Calculated properties

ordered PuSe₀.₅S₀.₅ [P4/mmm]
functional: PBEsol
density ρ: 11.04 g/cm^3
mean nearest-neighbour (NN) spacing: 2.825 Å
mean Se–neighbor distance (6 nearest neighbors): 2.825 Å
mean S–neighbor distance (6 nearest neighbors): 2.825 Å

ordered SrHf₀.₅Zr₀.₅O₃ [I4/m]
functional: HSE06
density ρ: 6.551 g/cm^3
mean nearest-neighbour (NN) spacing: 2.179 Å
cell parameter a: 5.750 Å
c-axis length: 8.295 Å
mean Hf–neighbor distance (6 nearest neighbors): 2.068 Å
mean Zr–neighbor distance (6 nearest neighbors): 2.087 Å

Hf₂NiSi₂ [P4/mbm]
functional: r2SCAN
density ρ: 10.10 g/cm^3
mean nearest-neighbour (NN) spacing: 2.480 Å
cell parameter a: 6.179 Å
c-axis length: 4.065 Å
mean Hf–neighbor distance (15 nearest neighbors): 2.976 Å

Ca4Ir4RuAu3 [P2/m]
functional: r2SCAN
density ρ: 11.90 g/cm^3
mean nearest-neighbour (NN) spacing: 2.796 Å
cell parameter a: 5.508 Å
cell length b: 5.381 Å
c-axis length: 7.630 Å
β (conventional cell): 91.16 °

NdAlSiGe [P3m1]
functional: PBEsol
density ρ: 5.452 g/cm^3
mean nearest-neighbour (NN) spacing: 2.617 Å
cell parameter a: 4.163 Å
c-axis length: 11.04 Å
mean Si–neighbor distance (3 nearest neighbors): 2.474 Å
mean Ge–neighbor distance (3 nearest neighbors): 2.485 Å

ordered AgAl₀.₂₅Ga₀.₇₅S₂ [C2]
functional: HSE06
density ρ: 4.436 g/cm^3
mean nearest-neighbour (NN) spacing: 2.349 Å
cell parameter a: 8.143 Å
cell length b: 10.43 Å
c-axis length: 8.142 Å
β (conventional cell): 90.00 °

La4H11F [Cm]
functional: HSE06
density ρ: 4.935 g/cm^3
mean nearest-neighbour (NN) spacing: 2.281 Å
cell parameter a: 15.97 Å
cell length b: 3.970 Å
c-axis length: 6.887 Å
β (conventional cell): 115.5 °

Nb₃O₂N [P4/mmm]
functional: r2SCAN
density ρ: 7.170 g/cm^3
mean nearest-neighbour (NN) spacing: 2.101 Å
mean O–neighbor distance (4 nearest neighbors): 2.115 Å
mean N–neighbor distance (4 nearest neighbors): 2.101 Å

ordered Na₀.₇₅Li₀.₂₅TiIrSn [P4̄3m]
functional: HSE06
density ρ: 9.663 g/cm^3
mean nearest-neighbour (NN) spacing: 2.744 Å
cell parameter a: 6.380 Å
mean Li–neighbor distance (8 nearest neighbors): 2.729 Å
mean Na–neighbor distance (8 nearest neighbors): 2.774 Å

MgCd3Ir4Rh4Al4 [P-43m]
functional: r2SCAN
density ρ: 11.65 g/cm^3
mean nearest-neighbour (NN) spacing: 2.652 Å
cell parameter a: 6.173 Å
mean Mg–neighbor distance (8 nearest neighbors): 2.631 Å
mean Cd–neighbor distance (8 nearest neighbors): 2.687 Å

Hg2Mg3Se3Te2 [Cm]
functional: r2SCAN
density ρ: 5.325 g/cm^3
mean nearest-neighbour (NN) spacing: 2.638 Å
cell parameter a: 14.67 Å
cell length b: 4.424 Å
c-axis length: 10.73 Å
β (conventional cell): 120.1 °

PdInPb [Ima2]
functional: r2SCAN
density ρ: 10.86 g/cm^3
mean nearest-neighbour (NN) spacing: 2.860 Å
cell parameter a: 5.779 Å
cell length b: 6.785 Å
c-axis length: 6.685 Å
mean In–neighbor distance (15 nearest neighbors): 3.341 Å

NaLi₂WO₃F₃ [R3]
functional: PBEsol
density ρ: 4.780 g/cm^3
mean nearest-neighbour (NN) spacing: 1.925 Å
cell parameter a: 5.204 Å
c-axis length: 14.47 Å
mean Na–neighbor distance (6 nearest neighbors): 2.326 Å
mean Li–neighbor distance (6 nearest neighbors): 2.117 Å

Ba₄Bi₇Sb [P2/m]
functional: PBEsol
density ρ: 8.513 g/cm^3
mean nearest-neighbour (NN) spacing: 3.487 Å
cell parameter a: 6.609 Å
cell length b: 6.673 Å
c-axis length: 9.439 Å
β (conventional cell): 90.40 °

La₂YGa₃N₆ [C2]
functional: HSE06
density ρ: 6.248 g/cm^3
mean nearest-neighbour (NN) spacing: 2.032 Å
cell parameter a: 9.667 Å
cell length b: 5.611 Å
c-axis length: 6.467 Å
β (conventional cell): 90.56 °

Fe₂PdPtTe₈ [C2/m]
functional: PBEsol
density ρ: 8.614 g/cm^3
mean nearest-neighbour (NN) spacing: 2.556 Å
cell parameter a: 10.62 Å
cell length b: 7.684 Å
c-axis length: 8.532 Å
β (conventional cell): 127.5 °